At the r2SCAN+rVV10 level, the etch step (*O)SiF3 + HF(g) → *OH + SiF4(g) (HF breaking the last Si-O back bond; once the site has reacted with 2 HF) on α-cristobalite SiO2(101) with 4.9 NH2 per nm² (1.63 nm² cell) (remark: not checked against measurements; the surface is metastable, as it has a lower form) shows an adsorption energy E_ads before reaction (negative = exothermic) of -0.81 eV, a ΣE(isolated products) − ΣE(isolated reactants) of 0.16 eV, a reaction energy from separated reactants to separated products at the most favorable site found of -0.06 eV and a reaction energy ΔE_r (free reactants to adsorbed products, desorption excluded) of -0.34 eV.

At the rev-vdW-DF2//r2SCAN+rVV10 level, the etch step (*Ge)2(*GeCl)GeCl + Br(g) → (*Ge)2GeBrCl + *GeCl• (Br• breaking the Ge-Ge dimer bond) on Ge(100)-(2×1), with one Cl on each dimer atom (1.28 nm² cell) (remark: not checked against measurements; without the halogen atom's spin-orbit coupling) shows an E_ads before reaction (negative = bound) of -0.43 eV and a ΔE from the separated reactants to the product of -1.33 eV.